crystal; symmetry; measured; theory; remark; magnetic moment [Bohr magnetons per atom]
CsCuCl3; Pbcn; -; DFT-PBE; -; 0.0
Fe₈CH; Immm; -; DFT-r2SCAN; -; 2.0
Zn₂Rh₃La; P6/mmm; -; DFT-r2SCAN; -; 0.0
Rb₂SbCl₆; C2/m; -; DFT-r2SCAN; -; 0.0
ZnRa₂P₂; Ibam; -; r²SCAN+rVV10; -; 0.0
VCr₂O₆; Pna2₁; -; r²SCAN+U; -; 0.6
CrTe; F-43m; CrTe (P63/mmc): saturation moment per atom 1.25 μB (0 K); DFT-r2SCAN; -; 2.0
FeCrO₅H; C2/c; -; r²SCAN+U; -; 0.0
CaBiO2I; Cmcm; -; r²SCANh; -; 0.0
cryolite-type GdNa₃Cl₆; -; -; DFT-PBE; -; 0.7
Pd₂CoF₆; P4₂/mnm; -; r²SCAN+U; -; 0.0
CdLa₂O₂Se₂; P4₂/nmc; -; DFT-r2SCAN; -; 0.0
Cu₂Y; P6/mmm; -; DFT-r2SCAN; -; 0.0
rutile GeO₂; -; -; r²SCAN+rVV10; -; 0.0
Cr₂PrB₆; Immm; -; DFT-PBE; 4f moments left out; 0.0
CuPb₂O₂Br₂; P2₁/m; -; r²SCAN+rVV10; -; 0.0
Ba2CuFeO6; P4/mmm; -; DFT-r2SCAN; -; 0.4
Ni₂TaSi₂; I4/mmm; -; DFT-r2SCAN; -; 0.0
In₂Ba₃O₅F₂; I4/mmm; -; DFT-r2SCAN; -; 0.0
Al₂VO₈P; P222₁; -; r²SCAN+U; -; 0.0
Cd₄Ir₂Ba₁₃; Immm; -; DFT-r2SCAN; -; 0.2
Y2CrMoO6; P21/c; -; DFT-r2SCAN; -; 0.0
spinel Rh₂MgO₄; -; -; DFT-PBE; -; 0.0
ZnLi₂O₂; Cm; -; DFT-HSE06; -; 0.0
Zr5Os3C; P4/nmm; -; DFT-r2SCAN; -; 0.0
NbBa₂O₃N; Cmcm; -; DFT-r2SCAN; -; 0.0
AgHg4O4F; P-1; -; r²SCAN+rVV10; -; 0.0
Er₂Te₄O₁₁; C2/c; -; DFT-r2SCAN; 4f moments left out; 0.0
Pt₃Zr₂Sc₃; P6₃/mcm; -; DFT-r2SCAN; the magnetic order is undecided; 0.0
HgCaF₄; Cmmm; -; DFT-HSE06; -; 0.0
MoSrN₂; P6₃/mmc; -; DFT-r2SCAN; -; 0.0
CrAs2O7; P1; -; DFT-r2SCAN; the magnetic order is undecided; 0.2